We ran DFT-PBEsol on ZnSiO3 (space group Cm, no. 8) and found that its shortest Si nearest-neighbour distance is 1.615 Å and its maximum first-shell bond length around silicon is 1.867 Å.
When Ti7NiSi8 (space group Pm, no. 6) is calculated with DFT-r2SCAN, the mean atomic volume is 14.4 Å3/atom.
We ran DFT-PBE on CdZn2S2Te (space group Imm2, no. 44) and found that its effective mass of electrons is 0.10 m0.
When GaAl2BN4 (space group Pmm2) (at 8 GPa) is calculated with DFT-r2SCAN, the calculated smallest valence-to-conduction band gap at the same k-point is 2.598 eV.
When La2CoMnO6 (space group Fm-3m) is calculated with DFT-PBE (remark: doubtful: it includes the strain energy of another functional's geometry), the formation enthalpy is -2.37 eV atom⁻¹.
When MgHgS2 (space group R3m, no. 160) (+1.5% (0001) biaxial strain) is calculated with DFT (LDA), the E_strain is 3.203 meV atom⁻¹ and the avg. in-plane stress (+ = tension) is 1.573 GPa.
When TiSiO4 (space group Pmma, no. 51) (+0.75% (001) biaxial strain) is calculated with DFT-PBE, the a-axis lattice constant is 5.523 Å, the lattice constant b is 5.717 Å, the c is 7.929 Å, the density is 1.856 g cm⁻³, the mean distance to the closest neighbouring atom is 1.689 Å and the shortest Si nearest-neighbour distance is 1.633 Å.
We ran r2SCAN+D3(BJ) on WHfS3Te (space group P3m1, no. 156) (P = 0.5 GPa) and found that its a-axis lattice constant is 3.478 Å, its c is 12.32 Å, its density is 7.543 g cm⁻³, its mean distance to the closest neighbouring atom is 2.525 Å, its shortest Te nearest-neighbour distance is 2.856 Å and its maximum first-shell bond length around tellurium is 2.856 Å.
We ran DFT-PBEsol on Al2O3 (space group Ia-3, no. 206) (cell parameters taken from Mn2O3) and found that its hole eff. mass (directional harmonic avg.) is 2.865 m0.
When K2PdPbO4 (space group I-4m2) is calculated with DFT-PBEsol, the average DOS within approximately ±0.2 eV of the Fermi level is 0.236 states/eV per atom.
When D022 VAl3 (space group I4/mmm, no. 139) is calculated with DFT-PBE, the average v_F is 2.149 10⁵ m/s.
When Ba2IrO4 (space group I4/mmm, no. 139) (under uniaxial strain of +1.5% in the [100] direction) is calculated with DFT (LDA), the average DOS within approximately ±0.2 eV of the Fermi level is 0.485 states/eV per atom, the E_strain is 1.857 meV atom⁻¹ and the stress along the uniaxial loading direction (positive for tension) is 2.580 GPa.
When MoSSe (space group P-3m1, no. 164) is calculated with r2SCANh (remark: doubtful: it includes the strain energy of another functional's geometry), the energy relative to the P3m1 ordering is 2.196 meV atom⁻¹.
We ran DFT-r2SCAN on TaSiC2 (space group P3m1, no. 156) and found that its average DOS within approximately ±0.4 eV of the Fermi level is 0.189 states/eV per atom.
We ran MACE-MPA-0 (machine-learned potential) on ZrVSiGe (space group Pmm2, no. 25) (-1.2% (001) biaxial strain) (remark: doubtful: it relaxed to a cell whose proportions differ from the given one's by over 8%) and found that its mean atomic volume is 16.7 Å3/atom.
Measurements on GaN (P63mc) find a band gap of 3.44 eV (direct). When alpha-GaN is calculated with DFT-HSE06, the calculated smallest valence-to-conduction band gap at the same k-point is 2.982 eV.